Calculated properties

Al₂WNb₃C₂ (P3m1, no. 156); HSE06 hybrid DFT; compression modulus 199 GPa
RhAg3Cu4 (I4/mmm); MACE-MPA-0 (machine-learned potential); compression modulus 116 GPa
Zr2I5Br (Amm2); PET-OMat-S+D3(BJ) (machine-learned potential); compression modulus 15 GPa
Cs3RuO4 (I4/mmm); PET-OMat-S (machine-learned potential); compression modulus 29 GPa
RhHfLiGe (F4̄3m, no. 216); DFT-LDA; compression modulus 165 GPa
AlCo₆Mn₅ (Cmmm, no. 65); SevenNet-l3i5 (machine-learned potential); compression modulus 72 GPa
Pt₆Rh₂Mn (C2/m, no. 12); SevenNet-0 (machine-learned potential) (remark: not the ground state); compression modulus 201 GPa
Sc3Ti3Rh4In6 (Amm2); MACE-MPA-0 (machine-learned potential); compression modulus 101 GPa
Ru2Pt7 (P-31m); DFT (PBEsol); compression modulus 300 GPa
RuVHf₄N₄ (Cm, no. 8); MACE-MPA-0 (machine-learned potential); compression modulus 208 GPa
Hg₂PbSTe₂ (P3m1, no. 156); r2SCAN meta-GGA; compression modulus 29 GPa
Sn₇Nb₁₀ (P3̄1m, no. 162), in the unit cell of Nb₁₀Pb₇; PET-OMat-S (machine-learned potential); compression modulus 76 GPa